We ran r²SCAN on Be1 Ni3 Ti2 in P6_3/mmc and found that its calculated density is 6.58 g cm⁻³, its ΔE vs. competing phases is 28 meV per atom, its crystal binding energy relative to isolated atoms is 4.93 eV per atom and its electronic density of states at the Fermi level N(EF) is 0.97 per eV per atom.
When RbMo3S3 in P63/m is calculated with r²SCAN, the calculated density is 4.91 g cm⁻³, the ΔE vs. competing phases is -44 meV per atom and the crystal binding energy relative to isolated atoms is 4.74 eV per atom.
When double perovskite Ba2ZnMoO6 is calculated with r²SCAN, the calculated density is 6.62 g cm⁻³, the ΔE vs. competing phases is -6 meV per atom and the crystal binding energy relative to isolated atoms is 5.41 eV per atom.
We ran r²SCAN+U on O6 Sc1 V2 in Cm and found that its calculated density is 3.35 g cm⁻³ and its ΔE vs. competing phases is 56 meV per atom.
When C15 ZrZn2 in Fd-3m is calculated with r²SCAN, the calculated density is 7.42 g cm⁻³, the ΔE vs. competing phases is -52 meV per atom, the crystal binding energy relative to isolated atoms is 3.25 eV per atom and the electronic density of states at the Fermi level N(EF) is 0.44 per eV per atom. Measurements on it find a density of 7.16 g/cm³ (cubic).
We ran r²SCAN+rVV10 on P1 Pd1 S1 in Pbcn and found that its calculated density is 5.18 g cm⁻³, its ΔE vs. competing phases is -60 meV per atom and its crystal binding energy relative to isolated atoms is 4.20 eV per atom. Experimentally, it has a density of 5.23 g/cm³ (single crystal, from lattice constants, X-ray diffraction).
When Nb1 Pb1 Ti2 in P4/mmm is calculated with r²SCAN, the calculated density is 8.75 g cm⁻³, the crystal binding energy relative to isolated atoms is 4.80 eV per atom and the electronic density of states at the Fermi level N(EF) is 0.646 per eV per atom.
When Ga1 O4 Sb1 in I4_1md is calculated with r²SCAN, the calculated density is 6.54 g cm⁻³, the ΔE vs. competing phases is -103 meV per atom and the crystal binding energy relative to isolated atoms is 4.55 eV per atom. Experimentally, Ga1 O4 Sb1 (rutile, P42/mnm) has a density of 6.54 g/cm³.
When B2 Ni1 Ta1 in Pnma is calculated with r²SCAN, the calculated density is 11.46 g cm⁻³, the ΔE vs. competing phases is -49 meV per atom, the crystal binding energy relative to isolated atoms is 6.92 eV per atom and the electronic density of states at the Fermi level N(EF) is 0.21 per eV per atom. Measurements on B2 Ni1 Ta1 (phase not stated) find a density of 10.1 g/cm³.
We ran r²SCAN+rVV10 on In1 Rh2 Te1 in P2_1/c and found that its calculated density is 10.00 g cm⁻³, its ΔE vs. competing phases is 51 meV per atom, its crystal binding energy relative to isolated atoms is 4.62 eV per atom and its electronic density of states at the Fermi level N(EF) is 0.30 per eV per atom.
When B10 Mg1 Th2 in Pbam (without spin polarization) is calculated with r²SCAN, the calculated density is 7.09 g cm⁻³, the crystal binding energy relative to isolated atoms is 6.24 eV per atom and the electronic density of states at the Fermi level N(EF) is 0.161 per eV per atom.
We ran r²SCAN on H3 Ni1 Rb1 in P6_3/mmc and found that its calculated density is 3.53 g cm⁻³, its ΔE vs. competing phases is -18 meV per atom and its crystal binding energy relative to isolated atoms is 2.74 eV per atom.
When Ca1 Ge2 Pt1 in Immm is calculated with r²SCAN, the calculated density is 8.03 g cm⁻³, the ΔE vs. competing phases is -22 meV per atom, the crystal binding energy relative to isolated atoms is 4.66 eV per atom and the electronic density of states at the Fermi level N(EF) is 0.29 per eV per atom.
When perovskite KVF3 in Pm-3m is calculated with r²SCAN+U, the calculated density is 3.45 g cm⁻³ and the ΔE vs. competing phases is -22 meV per atom.
We ran r²SCAN on Co2 Ga1 Ge1 in Fm-3m and found that its calculated density is 9.17 g cm⁻³, its ΔE vs. competing phases is 87 meV per atom, its crystal binding energy relative to isolated atoms is 4.10 eV per atom and its electronic density of states at the Fermi level N(EF) is 0.31 per eV per atom.
We ran r²SCAN on FeCo6 in C2/m and found that its calculated density is 8.76 g cm⁻³, its ΔE vs. competing phases is 6 meV per atom, its crystal binding energy relative to isolated atoms is 4.77 eV per atom and its electronic density of states at the Fermi level N(EF) is 0.86 per eV per atom.
When As3 K1 Si3 in Pbam is calculated with r²SCAN, the calculated density is 3.23 g cm⁻³, the ΔE vs. competing phases is -53 meV per atom and the crystal binding energy relative to isolated atoms is 3.69 eV per atom.
When As2 Li4 Sr1 in R-3m is calculated with r²SCAN+rVV10, the calculated density is 3.31 g cm⁻³, the ΔE vs. competing phases is -12 meV per atom and the crystal binding energy relative to isolated atoms is 3.08 eV per atom.
When Co3 Fe2 Mn1 in P-3m1 is calculated with r²SCAN, the calculated density is 8.27 g cm⁻³, the ΔE vs. competing phases is 0 meV per atom, the crystal binding energy relative to isolated atoms is 4.68 eV per atom and the electronic density of states at the Fermi level N(EF) is 0.15 per eV per atom.
When 4H-SiC is calculated with r²SCAN, the calculated density is 3.22 g cm⁻³, the ΔE vs. competing phases is -299 meV per atom and the crystal binding energy relative to isolated atoms is 6.44 eV per atom. As measured, it has a density of 3.2 g/cm³ (4-layer polytype, ceramic, sintered, mixed 4H/6H, powder with 1.69 wt% O). As measured, SiC (zincblende, F-43m) has a cohesive energy of 6.15 eV per atom.
When N6 Pr3 Re2 in I4/mmm is calculated with r²SCAN, the calculated density is 9.56 g cm⁻³, the ΔE vs. competing phases is 9 meV per atom and the electronic density of states at the Fermi level N(EF) is 0.34 per eV per atom.
When Mg2AsN3 in Cmc21 is calculated with r²SCAN, the calculated density is 3.83 g cm⁻³, the ΔE vs. competing phases is -139 meV per atom and the crystal binding energy relative to isolated atoms is 4.10 eV per atom.
We ran r²SCAN+U on Fe2O(PO4) in C2/c and found that its calculated density is 4.11 g cm⁻³ and its ΔE vs. competing phases is 2 meV per atom. In experiments on Fe2O(PO4) (Pnma), the density is 4.18 g/cm³ (single crystal, direct density measurement).
We ran r²SCAN+rVV10 on CaAl2Si2-type BaCd2As2 in P-3m1 and found that its calculated density is 6.25 g cm⁻³, its ΔE vs. competing phases is -87 meV per atom and its crystal binding energy relative to isolated atoms is 3.00 eV per atom.